{"compound": "Li6BaZn2", "space_group": "P-3m1", "method": "r2SCAN", "formation energy per atom [eV/atom]": -0.04}
{"compound": "Hf2BCl2", "space_group": "P-3m1", "method": "r2SCAN+rVV10", "formation energy per atom [eV/atom]": -1.62}
{"compound": "Hf3Zr3OsBi2", "space_group": "P-62m", "method": "r2SCAN", "formation energy per atom [eV/atom]": -0.42}
{"compound": "Ca13Mg8Te7O42", "space_group": "R3", "method": "r2SCAN", "formation energy per atom [eV/atom]": -2.50}